Simulation summary

Q: What does DFT (r2SCAN) give for Ga9Mn3Ge (P63/mmc)?
A: The volume is 15.7 Å³ per atom.

Task: estimate the vdW-DF-cx result for InBi2Te4 (R-3m).
Answer: volume 32.5 Å³ per atom

Task: estimate the r2SCAN+rVV10 result for Ga2SeS (R3m).
Answer: volume 23.0 Å³ per atom

Q: What does r2SCAN+U give for W8GaLu7O32 (C2)?
A: The volume is 11.7 Å³ per atom.